Computed values

Calculations on the (001) surface of Co2LaB2 in I4/mmm, no. 139 (slab: large) with DFT (r2SCAN) yield an adsorption energy of H2O by r2SCAN of -0.89 eV, an adsorption energy of NH3 by r2SCAN of -0.71 eV and an adsorption energy of H2O less that of NH3 by r2SCAN of -0.18 eV.
With learned potential, on a structure that it relaxed and DFT didn't, we obtain for the (001) surface of Mn7MoAs4 in P4mm, no. 99 (slab: large) an adsorption energy of H by a learned potential, on a structure that it relaxed and DFT didn't of -0.25 eV, an adsorption energy of N by a learned potential, on a structure that it relaxed and DFT didn't of 0.34 eV and an adsorption energy of H less that of N by a learned potential, on a structure that it relaxed and DFT didn't of -0.58 eV.
With the study of adsorption in HSE06 (starting from r²SCAN's structures), we obtain for the (001) surface of Cu47PdGe6 in P1, no. 1 an adsorption energy of CO by HSE06 of -0.90 eV.
Calculations on the (110) surface of MgRe2N4 in Pnnm with DFT (r2SCAN) yield a surface energy of 2.32 J/m².